Calculated properties

| compound | symmetry | method | result |
|---|---|---|---|
| RaEuBr4 | C2/c | r2SCAN+rVV10 | formation energy relative to the convex hull 51 meV per atom; cohesive energy 4.04 eV atom⁻¹; D_calc 5.46 g/cm3; ΔE_f with SOC -2.362 eV atom⁻¹ |
| tetragonal Ba1 Co1 Li2 O4 | I4̄2m, tetragonal | r2SCAN+U | electron band mass 4.10 m₀ |